At the r²SCAN level, a dilute Ta solute in NbVP (space group Pnma) (remark: it replaces Nb; with a chemical potential of -1.03 eV for the replaced atom) shows a heat of solution from its element of -0.80 eV.
According to r²SCAN, a dilute P solute in orthorhombic Ta<sub>5</sub>B<sub>6</sub> (space group Cmmm) (remark: it replaces B; with a chemical potential of -0.49 eV for the replaced atom) has a heat of solution from its element of 1.28 eV.
According to r²SCAN, a dilute Cu solute in cubic Ti<sub>7</sub>NbN<sub>8</sub> (space group Fm-3m) (remark: it replaces Nb; with a chemical potential of -1.65 eV for the replaced atom) has a heat of solution from its element of 1.22 eV.
According to r²SCAN, a dilute Co solute in D019 Fe3Sn (space group P63/mmc) (remark: it replaces Fe; with a chemical potential of 0.0 eV for the replaced atom) has a heat of solution from its element of 0.01 eV.
At the r²SCAN level, a dilute Ag solute in hexagonal MoP (molybdenum phosphide) (space group P-6m2) (remark: it replaces Mo; with a chemical potential of -1.16 eV for the replaced atom) shows a heat of solution from its element of 2.25 eV.
According to r²SCAN, a dilute Ge solute in orthorhombic Hf<sub>5</sub>C<sub>4</sub>N (space group Immm) (remark: it replaces C; with a chemical potential of -1.92 eV for the replaced atom) has a heat of solution from its element of 1.92 eV.
According to r²SCAN, a dilute Au solute in cubic Pt<sub>7</sub>Cu (space group Fm-3m) (remark: it replaces Cu; with a chemical potential of -0.66 eV for the replaced atom) has a heat of solution from its element of 0.21 eV.
At the r²SCAN level, a dilute Ga solute in orthorhombic Cu<sub>2</sub>GeS<sub>3</sub> (copper germanium sulfide) (space group Imm2) (remark: it replaces Ge; with a chemical potential of 0.0 eV for the replaced atom) shows a heat of solution from its element of -1.29 eV.
At the r²SCAN level, a dilute Ru solute in delta-vanadium mononitride (remark: it replaces V; with a chemical potential of -1.42 eV for the replaced atom) shows a heat of solution from its element of 2.66 eV.
At the r²SCAN level, a dilute Si solute in beta-Mn-type Mo<sub>3</sub>Al<sub>2</sub>C (remark: it replaces Al; with a chemical potential of -0.44 eV for the replaced atom) shows a heat of solution from its element of -0.22 eV.
According to r²SCAN, a dilute Mn solute in β-V<sub>3</sub>S (remark: it replaces S; with a chemical potential of -2.64 eV for the replaced atom) has a heat of solution from its element of 0.17 eV.
At the r²SCAN level, a dilute Ge solute in hexagonal tungsten mononitride (space group P-6m2) (remark: it replaces W; with a chemical potential of 0.0 eV for the replaced atom) shows a heat of solution from its element of 1.28 eV.
At the r²SCAN level, a dilute Mn solute in tetragonal Nb<sub>5</sub>Se<sub>4</sub> (space group I4/m) (remark: it replaces Nb; with a chemical potential of -0.05 eV for the replaced atom) shows a heat of solution from its element of 0.36 eV.
According to r²SCAN, a dilute Ca solute in orthorhombic Mn<sub>2</sub>CoGe (space group Imm2) (remark: it replaces Mn; with a chemical potential of -0.17 eV for the replaced atom) has a heat of solution from its element of 1.47 eV.
According to r²SCAN, a dilute Co solute in 4H-barium ruthenate (remark: it replaces Ru; with a chemical potential of -1.73 eV for the replaced atom) has a heat of solution from its element of -1.89 eV.
According to r²SCAN, a dilute Mn solute in hexagonal ThPtGa (space group P-62m) (remark: it replaces Ga; with a chemical potential of -0.79 eV for the replaced atom) has a heat of solution from its element of 0.12 eV.
According to r²SCAN, a dilute Sb solute in hexagonal Mn<sub>3</sub>Ge (remark: it replaces Ge; with a chemical potential of -0.48 eV for the replaced atom) has a heat of solution from its element of 0.20 eV.
According to r²SCAN, a dilute P solute in Cu9Ga4 (space group P-43m) (remark: it replaces Cu; with a chemical potential of -0.11 eV for the replaced atom) has a heat of solution from its element of 0.22 eV.
According to r²SCAN, a dilute Ga solute in orthorhombic YNi<sub>2</sub>Si (space group Pnma) (remark: it replaces Si; with a chemical potential of -1.57 eV for the replaced atom) has a heat of solution from its element of -0.96 eV.
At the r²SCAN level, a dilute Nb solute in Ti2AlC MAX phase (space group P63/mmc) (remark: it replaces Ti; with a chemical potential of -0.66 eV for the replaced atom) shows a heat of solution from its element of -0.37 eV.
According to r²SCAN, a dilute Sn solute in tetragonal TmMn<sub>12</sub> (space group I-4m2) (remark: it replaces Mn; with a chemical potential of 0.0 eV for the replaced atom) has a heat of solution from its element of -0.15 eV.
At the r²SCAN level, a dilute As solute in orthorhombic ScGe<sub>2</sub> (scandium digermanide) (space group Cmcm) (remark: it replaces Ge; with a chemical potential of 0.0 eV for the replaced atom) shows a heat of solution from its element of -0.62 eV.
At the r²SCAN level, a dilute Sc solute in CrB-type YGe (space group Cmcm) (remark: it replaces Y; with a chemical potential of -1.74 eV for the replaced atom) shows a heat of solution from its element of -1.38 eV.
At the r2SCAN+rVV10 level, a dilute P solute in orthorhombic HfTe<sub>5</sub> (hafnium pentatelluride) (space group Cmcm) (remark: it replaces Te; with a chemical potential of -0.03 eV for the replaced atom) shows a heat of solution from its element of 0.58 eV.
According to r²SCAN, a dilute Se solute in NbS (space group P-6m2) (remark: it replaces S; with a chemical potential of -2.21 eV for the replaced atom) has a heat of solution from its element of -1.27 eV.
At the r²SCAN level, a dilute Al solute in D024 TiPd<sub>3</sub> (remark: it replaces Ti; with a chemical potential of -2.16 eV for the replaced atom) shows a heat of solution from its element of -2.47 eV.
According to r²SCAN, dilute B replacing Si (BSi) in tetragonal Nb<sub>3</sub>Si (remark: with a chemical potential of -1.97 eV for the replaced atom) has a heat of solution from its element of -1.17 eV.
At the r²SCAN level, a dilute Nb solute in epsilon-Cu<sub>3</sub>Sn (space group Pmmn) (remark: it replaces Cu; with a chemical potential of 0.0 eV for the replaced atom) shows a heat of solution from its element of 0.91 eV.
According to r²SCAN, a dilute Ag solute in Co2Si-type dinickel germanide (remark: it replaces Ge; with a chemical potential of -0.4 eV for the replaced atom) has a heat of solution from its element of 1.11 eV.
At the r2SCAN+rVV10 level, a dilute La solute in alpha-bismuth (remark: it replaces Bi) shows a heat of solution from its element of -1.25 eV, a heat of solution at saturation of 1.41 eV and a change of volume of -4.3 Å³ per solute atom.
According to r²SCAN, a dilute Mn solute in WFe2P12 (space group Pbcn) (remark: it replaces Fe; with a chemical potential of -1.81 eV for the replaced atom) has a heat of solution from its element of -1.26 eV.
At the r²SCAN level, a dilute Si solute in tetragonal TiAl<sub>3</sub> (titanium trialuminide) (space group I4/mmm) (remark: it replaces Al; with a chemical potential of -0.34 eV for the replaced atom) shows a heat of solution from its element of -0.35 eV.